Simulation summary

According to r2SCAN meta-GGA, substitutional Se on the As site next to a vacant Ga site in zincblende gallium arsenide (F-43m) (charge state -2) has a ⟨q<sub>Bader</sub>⟩ over 3 As atoms at 2.8 Å from the defect centre of -0.52 e, a ⟨q<sub>Bader</sub>⟩ over 3 Ga atoms at 3.1 Å from the defect centre of 0.72 e, a ⟨q<sub>Bader</sub>⟩ over 6 Ga atoms at 4.1 Å from the defect centre of 0.63 e and a ⟨q<sub>Bader</sub>⟩ over 3 Ga atoms at 4.9 Å from the defect centre of 0.64 e.